| crystal | space group | system | theory | remark | result |
|---|---|---|---|---|---|
| OH-terminated amorphous SiO2 (4.1 OH nm⁻²) | - | reaction O-[C5H13O2Si]* + HfCl4 → O-HfCl3* + [C5H13O2Si]Cl at a full inhibitor layer of trimethoxy(propyl)silane (bound by Si(nPr)(OMe)3 + H* → SiC5H13O2* + CH4O; 2.8 per nm²), in-plane cell area 1.45 nm², pressure of the gas 10 Pa | transition-state theory on ωB97M-V//r2SCAN+rVV10 | not checked against measurements; one patch of a glass that a learned potential made; the slab has a lower form; with estimated vibrations | log k (base 10, k in s⁻¹) for the surface reaction from the adsorbed state at 250 °C -11.7 |
| the aqueous equilibrium C10H18N2O8²⁺ ⇌ C10H17N2O8⁺ + H⁺ | - | ligand, in any protonation state: ethylenediaminetetraacetate | PBE0-D3(BJ)/SMD//B3LYP-D4 with 12 explicit outer waters | the method's mean absolute error on like measurements is 1.6 log units | pK_a at 25 °C -2.3 |
| HfO2 | Pca21 | N on O's site, charge 0, spin 1/2, on the O site with 3 Hf at a mean 2.10 Å, about C1 symmetry, nucleus: O with 3 Hf at 2.04 to 2.16 Å, 2.67 Å from the atom with the most spin | PBEsol on HSE06 geometries | the electron may be partly the host's own | a_iso(¹⁷O) -12.1 MHz; A_dip(¹⁷O) (A∥ = A_iso + 2A_dip) -9.51 MHz; oxygen-17 quadrupole coupling constant (QCC) 1.62 MHz; Voronoi spin population of the atom 0.059 electrons |
| underdense amorphous InGaZnO4 of density 5.53 g/cm³ | - | 24 In atoms, defect-free quenched configuration #8 | r2SCAN | not checked against measurements; a learned potential made the glass | mean In 1s core-level binding-energy shift in the initial-state approximation for the 13 sites bonded to 5 O, with respect to the mean of all In sites 0.09 eV; mean In 1s core-level binding-energy shift in the initial-state approximation for the 10 sites bonded to 6 O, with respect to the mean of all In sites -0.09 eV |